{"formula": "AgAl4Co3", "sg": "P4/mmm, #123", "xc": "DFT-r2SCAN", "ρ_calc [g/cm3]": 6.535, "average distance from each atom to its closest neighbor [Å]": 2.484, "a [Å]": 2.811, "lattice parameter c [Å]": 12.63, "avg. NN distance at the Ag site (8 neighbors) [Å]": 2.829}
{"formula": "Na3TeF", "sg": "Pm-3m", "case": "+1% biaxial strain in the (001) plane", "xc": "DFT-HSE06", "ρ_calc [g/cm3]": 3.418, "average distance from each atom to its closest neighbor [Å]": 2.546, "shortest Na–X distance (X in the first shell) [Å]": 2.333, "largest Na–ligand distance in the first coordination shell [Å]": 2.369, "out-of-plane strain normal to (001) [%]": -0.544}
{"formula": "CoGeTa", "sg": "P42/mmc, #131", "xc": "DFT-r2SCAN", "ρ_calc [g/cm3]": 11.01, "average distance from each atom to its closest neighbor [Å]": 2.484}
{"formula": "ordered Sn0.375Ge0.625Se", "sg": "P1, #1", "xc": "r2SCAN+rVV10", "ρ_calc [g/cm3]": 5.587, "average distance from each atom to its closest neighbor [Å]": 2.589, "a [Å]": 5.998, "unit-cell parameter b [Å]": 6.004, "lattice parameter c [Å]": 11.26}
{"formula": "SSe6TeTi4", "sg": "P1, #1", "xc": "r2SCAN+D3(BJ)", "ρ_calc [g/cm3]": 5.130, "average distance from each atom to its closest neighbor [Å]": 2.502, "a [Å]": 7.062, "unit-cell parameter b [Å]": 7.080, "lattice parameter c [Å]": 7.082, "avg. NN distance at the Ti site (8 neighbors) [Å]": 2.790}
{"formula": "ZnHgSSe", "sg": "P2/m", "xc": "DFT-r2SCAN", "ρ_calc [g/cm3]": 7.752, "average distance from each atom to its closest neighbor [Å]": 2.677, "a [Å]": 6.633, "unit-cell parameter b [Å]": 3.869, "lattice parameter c [Å]": 6.643, "lattice parameter β (conventional cell) [deg]": 108.7}
{"formula": "YTa4Mn5", "sg": "P4/mmm", "xc": "DFT-PBEsol", "ρ_calc [g/cm3]": 12.29, "average distance from each atom to its closest neighbor [Å]": 2.622, "a [Å]": 3.063, "lattice parameter c [Å]": 15.65, "mean distance between the Ta site and its first-shell neighbors [Å]": 2.741}
{"formula": "HgRu2Sc8Zn", "sg": "I4/mmm, #139", "xc": "DFT-PBEsol", "ρ_calc [g/cm3]": 5.694, "average distance from each atom to its closest neighbor [Å]": 2.834, "a [Å]": 4.515, "lattice parameter c [Å]": 23.69, "avg. NN distance at the Hg site (8 neighbors) [Å]": 2.947}
{"formula": "CSe2", "sg": "P42/mnm", "xc": "r2SCAN+D3(BJ)", "ρ_calc [g/cm3]": 3.035, "average distance from each atom to its closest neighbor [Å]": 1.693, "shortest C–X distance (X in the first shell) [Å]": 1.693, "largest C–ligand distance in the first coordination shell [Å]": 1.693}
{"formula": "CClF3 (chlorotrifluoromethane)", "sg": "Cmc21, #36", "xc": "HSE06+D3", "ρ_calc [g/cm3]": 2.054, "average distance from each atom to its closest neighbor [Å]": 1.414}
{"formula": "Rh2Mg2Sn", "sg": "P-3m1", "xc": "DFT-r2SCAN", "ρ_calc [g/cm3]": 6.750, "average distance from each atom to its closest neighbor [Å]": 2.658, "a [Å]": 4.450, "lattice parameter c [Å]": 5.352, "avg. NN distance at the Mg site (11 neighbors) [Å]": 2.946}
{"formula": "CoMn5Ni", "sg": "R3m, #160", "xc": "DFT-PBEsol", "ρ_calc [g/cm3]": 9.057, "average distance from each atom to its closest neighbor [Å]": 2.412, "a [Å]": 2.438, "lattice parameter c [Å]": 41.93, "avg. NN distance at the Mn site (12 neighbors) [Å]": 2.438}
{"formula": "K2PtBr6 (potassium hexabromoplatinate(IV))", "sg": "P4/mnc, #128", "xc": "DFT-PBEsol", "ρ_calc [g/cm3]": 4.688, "average distance from each atom to its closest neighbor [Å]": 2.677, "a [Å]": 7.048, "lattice parameter c [Å]": 10.73, "mean distance between the Br site and its first-shell neighbors [Å]": 2.475, "lab value": "K2PtBr6 (J1_1 type, Fm-3m): density 4.57 g/cm³ (X-ray density)"}
{"formula": "C2Mo3N2Ta", "sg": "R-3m, #166", "xc": "DFT-r2SCAN", "ρ_calc [g/cm3]": 10.29, "average distance from each atom to its closest neighbor [Å]": 2.149, "a [Å]": 3.040, "lattice parameter c [Å]": 31.52, "avg. NN distance at the Mo site (6 neighbors) [Å]": 2.193}
{"formula": "MgVF6", "sg": "Fm-3m", "xc": "DFT-r2SCAN", "ρ_calc [g/cm3]": 2.846, "average distance from each atom to its closest neighbor [Å]": 1.859, "a [Å]": 7.615, "avg. NN distance at the V site (6 neighbors) [Å]": 1.844}
{"formula": "Ba2CeO6Sn", "sg": "Fm-3m, #225", "xc": "DFT-PBEsol", "ρ_calc [g/cm3]": 6.727, "average distance from each atom to its closest neighbor [Å]": 2.270, "a [Å]": 8.534, "avg. NN distance at the Sn site (6 neighbors) [Å]": 2.065}